Simulation summary

According to r2SCAN meta-GGA, Sc$_{12}$Co$_6$Al in Im-3, cubic (remark: metallic, and in good metals electrons carry most of the heat) has a K/G of 1.82, a longitudinal wave velocity of 5.53 km/s, a shear wave velocity of 3.11 km/s, an average sound velocity of 3.46 km/s, a Θ$_D$ of 387 K and a minimum phonon thermal conductivity of 0.92 W/mK. According to r2SCAN meta-GGA, ZrNi$_3$Zn$_2$ in P-3m1, trigonal has a density of electronic states at ε$_F$ of 0.53 per eV per atom.